| Formula | System | Functional | Remark | Bader charge on Ru in the ground state [e] | q<sub>Bader</sub>(Ru) with the core hole (hole charge included) [e] |
|---|---|---|---|---|---|
| Ru(0001) with one hcp-bound O atom per four top-layer Ru atoms (2×2 periodicity) | surface Ru atom (bonded to O and 9 Ru, and to Zn of the adsorbate; 1.2 Å below the adsorbate-free surface's top heavy atom) beside intact adsorbed ZnEt2, coverage 0.57 per nm² | r²SCAN on r²SCAN+rVV10 geometries | at best metastable, as a reacted form is lower | 0.17 | -0.14 |